- zircon-type yttrium vanadate: HSE06 hybrid DFT electron effective mass 1.09 m_0
- ZrTiSn (P-62m), (10-10) surface, 6.4 Å film: r2SCAN meta-GGA specific surface energy 2.04 J/m^2
- Rb2LiCrBr6 (#164), point defect Na(Rb), 1-in-6 replacement: PBEsol+DMFT largest lasting magnetic moment of any d shell in the paramagnetic regime 3.161 Bohr magnetons, largest instantaneous d-shell moment m_inst 3.333 Bohr magnetons
- TiRu3P2 (#26), neutral point defect Ru(P) (next to 8 Ru and 1 Ti), 24-atom supercell: r2SCAN meta-GGA DOS within ~0.4 eV of EF 0.494 states/eV per atom
- Ga8PAs7 (Cm): r2SCAN meta-GGA calculated widest gap in the density of states around EF 1.101 eV, calculated HOMO-LUMO energy gap ΔEHL 1.101 eV
- paramontroseite vanadium(IV) oxide, point defect Cl(O) (site 1 of 2), 1-in-16 replacement: HSE06 hybrid DFT (remark: doubtful: it includes the strain energy of another functional's geometry) energy of substitution 2.31 eV
- Cs2TeCl4I2 (#139), neutral point defect V(Cl), 36-atom supercell: DD-r2SCANH calculated widest gap in the density of states around EF 2.910 eV, calculated HOMO-LUMO energy gap ΔEHL 2.910 eV, total magnetization of the cell 1 Bohr magnetons, maximum site-projected spin moment 0.534 Bohr magnetons
- Ca2TiIr3 (#194), point defect Sc(Ti), 1-in-6 replacement: r2SCAN meta-GGA DOS within ~0.4 eV of EF 0.656 states/eV per atom
- YNiGa (Pnma): DFT (PBEsol) volume per atom 17.3 Å^3/atom
- Ni2In3 (#164), point defect Sc(Ni), dopant: Sc, 16.7%: PBEsol+DMFT largest lasting magnetic moment of any d shell in the paramagnetic regime 0.041 Bohr magnetons, largest instantaneous d-shell moment m_inst 0.973 Bohr magnetons
- MnCoO4 (Imma), Cr substituting for Mn, 1 in 4: r2SCAN meta-GGA (remark: doubtful) energy of substitution 0.10 eV
- Sc2S3 (R-3): r2SCAN meta-GGA calculated widest gap in the density of states around EF 1.798 eV, calculated HOMO-LUMO energy gap ΔEHL 1.798 eV; vs experiment: Sc2S3 (Fddd): band gap = 2.8 eV